First-principles data

1. Ca16Bi12Sc15NbS20 [R3m, No. 160]: r2SCAN+rVV10 density 5.04 g/cm³, energy above competing phases 66 meV/atom, cohesive energy 4.82 eV/atom, states at Fermi level 0.18 per eV per atom
2. Co2SiP [C2/m, No. 12]: r²SCAN formation energy -0.35 eV per atom
3. In6AsP5 [C222], (130) surface: r2SCAN+rVV10 surface energy 0.82 J/m²
4. CoSc2SbI2 [P3m1, No. 156]: r2SCAN+rVV10 net magnetic moment 0.00 μB per atom
5. MoO3 (molybdenum trioxide) [R3c, No. 161]: r2SCAN+U net magnetic moment 0.00 μB per atom
6. Mg-Co-Ni compound Mg2CoNi3 [P6_3/mmc, No. 194], (21-30) face: r²SCAN surface energy 1.78 J/m²
7. silver titanium sulfide Ag3Ti4S8 [R3m, No. 160]: r²SCAN density 4.40 g/cm³, energy above competing phases 47 meV/atom, cohesive energy 4.55 eV/atom
8. Nb3WIr2Pt6 [C2], (10-1) surface: r²SCAN work function 4.97 eV
9. ZnSiP2 (zinc silicon phosphide) [Pna2_1, No. 33]: HSE06 with spin-orbit coupling where it matters, averaged at 300 K, over all directions mean hole mass in HSE06 0.54 mₑ [experiment: ZnSiP2 (I-42d): hole mass 0.4 m_e]
10. BaMoO4 (barium molybdate) [Ia-3d, No. 230]: r2SCAN+U+rVV10 computed least direct gap 4.42 eV [experiment: BaMoO4 (scheelite, I41/a): optical gap 4.47 eV (powder, ball-milled 30 min at 850 rpm, crystallite size 27 nm, UV-Vis absorption)]
11. yttrium magnesium silicide YMg5Si [P4/nmm, No. 129]: r²SCAN formation energy -0.23 eV per atom
12. PdAu19Tl9PbSb4P16 [Pm, No. 6]: r²SCAN density 9.78 g/cm³, cohesive energy 3.26 eV/atom, states at Fermi level 0.242 per eV per atom